Computed values

According to DFT-LDA, orthorhombic ordered W0.75Mo0.25Si2 (space group #65) has a N(E) within ~0.4 eV of E_F of 0.132 states/eV per atom.
According to SG4, the (10-10) surface of In2AlN3 (space group P-3m1) (8.2 Å film) has a workfunction of 4.86 eV.
At the GGA-PBEsol level, a neutral W antisite on the Rh site (W_Rh) (next to 12 Rh) in cubic Rh7W (space group #225) (calculated in a cell of 32 atoms) shows a N(E) within ~0.4 eV of E_F of 1.002 states/eV per atom.
According to r2SCAN+SOC, Cd substituting for Mg (site 2 of 2) in Mg4ScSe5 (space group I4/mmm) (1 in 20) has a N(E) within ~0.4 eV of E_F of 0.234 states/eV per atom.